At the RPBE level, the Σ9 (221) symmetric tilt boundary about [1-10] in fcc Au, with Tl on an Au site (one Tl atom per 0.51 nm² of boundary, pulled along its normal at 0 K with the lateral lattice held, 76-site bicrystal 5.8 Å across at its narrowest with boundaries 13 Å apart, strain counted from the clean bicrystal's length, tension positive) shows a normal stress at 0% strain of -0.9 GPa, a normal stress at 3% strain of 2.3 GPa, a normal stress at 6% strain of 2.6 GPa, a normal stress at 9% strain of 3.0 GPa, a normal stress at 12% strain of 3.6 GPa and a normal stress at 15% strain of 4.5 GPa.

According to RPBE on r2SCAN+rVV10 geometries, a shorted capacitor of wurtzite Al0.67Sc0.33N (0001) between Mo(110) electrodes (8 cation planes thick, ordered alloy with zigzag chains of the rarer cation, bcc Mo strained to fit the film, single domain, with Mg in place of all the outermost cations at its top interface, at the top electrode) (remark: the same calculation in r2SCAN+rVV10 missed its lab check; an interface reacted; includes any change in the interface's bonding) has an electron barrier with polarization pointing away from the electrode minus that with it pointing toward the electrode of 0.55 eV.

At the r2SCAN+rVV10 level, a C atom (in a molecule with no bond to the surface; bonded to 3 H and C) of intact adsorbed SiMe3(OEt) on Si(100)-(2×1), with one OH and one H on each dimer, and every OH on the same side of the row (coverage 0.85 per nm²) (remark: the surface is metastable, as it has a lower form) shows an internuclear distance of the carbon-hydrogen bond of 1.09 Å, a d_C-C of 1.51 Å and a z coordinate relative to the highest non-hydrogen atom of the slab without adsorbate of 2.7 Å.

According to r2SCAN+rVV10, antipolar orthorhombic (Pbca) HfO2 doped with 6.25 cat.% Sc, charge-compensated by oxygen vacancies on 1.56% of the O sites (clamped to the polar phase's (001) plane at -2% biaxial strain, in its own lowest orientation, one quasi-random Hf30Sc2O63 cell) has an effective CN of Sc of 6.3, a mean bond distance of Sc to its bonded neighbours of 2.139 Å, an effective CN of Hf of 6.8, a mean bond distance of Hf to its bonded neighbours of 2.129 Å, an effective CN of O of 3.4 and a mean bond distance of O to its bonded neighbours of 2.128 Å.

According to r2SCAN ΔSCF on r2SCAN+rVV10 geometries, a C atom (in C5H13O2Si; bonded to 3 H and C) of reacted Si(nPr)(OMe)3 (split into C5H13O2Si (on W) and CH3O (on W)) on pristine W(110) (coverage 0.67 per nm²) (remark: its lab check passed, but had no case like this; other products may be lower; the hole is probably overscreened in this small cell; a charge-transfer final state, so the main line may lie higher) has a BE(C 1s) relative to the Fermi edge with single-line experimental calibration of 285.38 eV.

At the DFT (PBEsol) level, the band of the rock of CH3 bonded to Si (mixed with the antisymmetric Si-C stretch of CH3 bonded to Si; the 2nd highest in wavenumber of 3 such; 2 modes per cell) at the reacting site after the step N-H* + SiMe3(NMe2) → N-SiMe3* + HNMe2 on β-Si3N4(10-10) (NH2: 4.5 nm⁻², NH: 4.5 nm⁻²) (1.3 nm² cell) (remark: such values missed their lab check in r2SCAN+rVV10; the product may have lower forms) shows an intensity-weighted mean harmonic frequency of 756 1/cm.

According to DFT (r2SCAN), an O atom (bonded to 3 In; 2.80 Å from the defect) at an O vacancy holding two H (charge 0; as two H on metals; the missing O was bonded to 1 In and 2 Ga; nearest metals Ga at 2.0 Å, Ga at 2.2 Å, In at 2.7 Å, In at 3.4 Å and In at 3.6 Å) in In-Ga-Zn oxide (amorphous, 3:1:1 metal atomic ratio) (remark: such values missed their lab check; a learned potential made the glass) has a C_Q (e²qQ/h) of ¹⁷O of 4.38 MHz and a quadrupolar asymmetry of 0.45.

According to DFT (r2SCAN), a complex of Ge at the Zr position and Nb at the Zr position in baddeleyite (ZrO2) (charge -1) (remark: such values missed their lab check) has an initial-state O 1s core-level shift ΔE_B with respect to the perfect crystal for the atom at 1.1 Å from the defect centre of 0.04 eV, an initial-state O 1s core-level shift ΔE_B with respect to the perfect crystal for the atom at 2.0 Å from the defect centre of 0.28 eV, an initial-state O 1s core-level shift ΔE_B with respect to the perfect crystal for the atom at 2.3 Å from the defect centre of -0.05 eV, an initial-state O 1s core-level shift ΔE_B with respect to the perfect crystal for the atom at 2.5 Å from the defect centre of -0.05 eV, an initial-state O 1s core-level shift ΔE_B with respect to the perfect crystal for the atom at 2.9 Å from the defect centre of -0.16 eV and an oxygen 1s initial-state core-level shift (CLS) in binding energy with respect to the pristine crystal, for the one atom with the lower value among 2 inequivalent types 3.0 Å from the center of the defect of -0.63 eV.